β-Si3N4(0001) (surface coverage per nm²: 6.0 Cl, 6.0 NH), bis(ethylcyclopentadienyl)ruthenium adsorbed, in-plane cell area 1.50 nm², pressure of the gas 10 Pa by transition-state theory on rev-vdW-DF2//r2SCAN+rVV10 (remark: not checked against measurements) → log10(θ) at adsorption-desorption equilibrium for the intact molecule, 250 °C, reactions ignored -8.9
clean platinum (111) surface, tetrakis(dimethylamido)hafnium adsorbed on a full inhibitor layer of butylphosphonic acid (bound by BuPO3H2 → PC4H10O3* + ½ H2; 4.8 per nm²), less one molecule per cell,, in-plane cell area 1.67 nm², pressure of the gas 10 Pa by transition-state theory on rev-vdW-DF2//r2SCAN+rVV10 (remark: not checked against measurements; the reference layer relaxed to a lower form; with estimated vibrations) → log10(θ) at adsorption-desorption equilibrium for the intact molecule, 250 °C, reactions ignored -7.3
bare (100) face of TiN, bis(ethylcyclopentadienyl)ruthenium adsorbed on a full inhibitor layer of CF3C2H4SH (bound by CF3C2H4SH → C3H4SF3* + ½ H2; 5.6 per nm²), less one molecule per cell,, in-plane cell area 1.78 nm², pressure of the gas 10 Pa by transition-state theory on r2SCAN+rVV10 (remark: not checked against measurements; with estimated vibrations) → log10(θ) at adsorption-desorption equilibrium for the intact molecule, 250 °C, reactions ignored -8.3
clean tungsten (110) surface, (cyclopentadienyl)tris(dimethylamido)hafnium adsorbed on a full inhibitor layer of benzenethiol (bound by PhSH → C6H5S* + ½ H2; 2.0 per nm²), less one molecule per cell,, in-plane cell area 1.48 nm², pressure of the gas 10 Pa by transition-state theory on r2SCAN+rVV10 (remark: not checked against measurements; with estimated vibrations) → log10(θ) at adsorption-desorption equilibrium for the intact molecule, 250 °C, reactions ignored 0.0